Simulation summary

crystal, system, method, remark, Vineyard attempt frequency (across [-110]) [THz], magnitude of the saddle's imaginary frequency (across [-110]) [THz]
atomic Mo adsorbed on the Mo/Si-terminated surface of (110)-oriented C11b MoSi₂, ideal bulk termination, r2SCAN, not checked against measurements; its lowest form is Mo on Si's site plus Si adatom; uses lower magnetic states in which it wasn't relaxed; this ideal face wouldn't be stable in equilibrium, 12, 1.9